First-principles data

compound  space group  case  method  remark  work function φ [eV]
LaZrPd2  P4/mmm  (110) surface, 9.5 Å film  r²SCAN  -  3.0
Co2B  I4/mcm  (100) surface, 9.8 Å film  HSE  doubtful  3.8
barium yttrium sulfide (Ba2YS3)  -  (10-10) slab, thickness t ≈ 14 Å (ordered-cell indices), Sr substitution at the outermost Ba sites  r²SCAN  -  3.1
C49 HfGe2  -  (1 1 0) surface plane, d_slab = 7.3 Å  GGA-PBEsol  -  3.3
Cr-Mn compound Cr2Mn  -  (0001) slab, ~12 Å thick ({111} of the parent cubic lattice), outermost Cr replaced by Mo  GGA-PBEsol  -  3.8
platinum gold antimonide (Pt3AuSb8)  R-3, no. 148  (0001) surface plane, d_slab = 7.5 Å  HSE  -  4.7
Ta-Au-Al compound Ta2AuAl  P4mm, no. 99  (1 1 0) surface plane, d_slab = 6.0 Å  r²SCAN  -  4.6
Co-Au-Sn compound Co3AuSn2  -  (10-10) slab, thickness t ≈ 11 Å (ordered-cell indices), Si substitution at the outermost Sn sites  HSE  doubtful  4.5
Hf2Zr2Nb3N7  C2/m  (100) surface, 9.9 Å film  optB88-vdW  -  3.1
Sr-Nb-Ir compound SrNbIr  P4/nmm, no. 129  (1 0 0) surface plane, d_slab = 6.8 Å  MS-PBEl  -  3.1
zirconium platinum germanide (ZrPt7Ge2)  I4/mmm, no. 139  (1 0 0) surface plane, d_slab = 6.0 Å  r2SCAN+D3(BJ)  -  5.0
Mg-Y-Sc compound MgY2Sc  P4mm, no. 99  (1 1 0) surface plane, d_slab = 12.4 Å  HISS  -  3.1
Nb-Au compound Nb8Au  I4/mmm, no. 139  (1 1 0) surface plane, d_slab = 6.8 Å  GGA-PBEsol  -  4.6
Mg3Sc4Al  P4/mmm  (110) surface, 12.3 Å film  DFT-LDA  -  3.4
Ti6CoCu5  Cmm2  (010) surface, 12.9 Å film  optPBE-vdW  -  4.4
calcium nickel germanide (CaNi4Ge6)  I-42m, no. 121  (0 0 1) surface plane, d_slab = 8.7 Å  HSE  -  4.5
Sc6Sb5Te  C2/m, no. 12  (0 1 0) surface plane, d_slab = 18.5 Å  vdW-DF3-opt1  -  4.2
chromium aluminum carbide (Cr2AlC)  R-3m, no. 166  (11-20) surface plane, d_slab = 5.6 Å  HSE12s  -  4.0
In2Ga2BAs5  I-4m2, no. 119  (1 0 0) surface plane, d_slab = 5.9 Å  HSE  -  4.9
Rh-Cu-Ga compound RhCu3Ga3  P63/m, no. 176  (0001) surface plane, d_slab = 10.3 Å  GGA-PBEsol  -  4.7
yttrium zirconium boride (YZrB4)  P6/mmm, no. 191  (11-20) surface plane, d_slab = 4.8 Å  SG4  -  3.5
MgNi4P2  R-3m  (11-20) surface, 5.6 Å film  SOGGA  -  4.6
RhSb3S8  R-3m  sheet, 1 layer  mBEEF  -  5.5
barium rhodium palladium antimonide (BaRhPdSb2)  -  (100) slab, thickness t ≈ 9 Å (ordered-cell indices), Ni substitution at the outermost Rh sites  GGA-PBEsol  -  3.8
Ti-W-Al compound Ti2WAl  P4/mmm, no. 123  (1 1 0) surface plane, d_slab = 11.4 Å  optB88-vdW  -  4.8
Co-Cu-Al compound CoCuAl  P21/m, no. 11  (1 0 0) surface plane, d_slab = 3.8 Å  HSE  -  4.4
Fe2Pd8Au  -  (001) film, about 12 Å thick (on the ordered crystal's own axes), with Cu for the outermost Pd  HSE12s  -  4.3
La-Pd-Sn compound La2Pd6Sn  P-3m1, no. 164  (10-10) surface plane, d_slab = 9.9 Å  HSE  -  3.2
Hf4C2AsS  P-6m2  (11-20) surface, 5.0 Å film  r²SCAN  -  3.7
Sc-Ni-Sn compound ScNiSn  -  (100) slab, about 10 Å thick, with germanium in place of the outermost tin  HSE  -  4.4
V-Ir-Co-Al compound VIrCoAl  F-43m, no. 216  (1 1 0) surface plane, d_slab = 6.2 Å  GGA-PBEsol  -  4.8
Ti7Mn2  C2/m  (001) surface, 17.9 Å film  r2SCAN+rVV10  -  3.7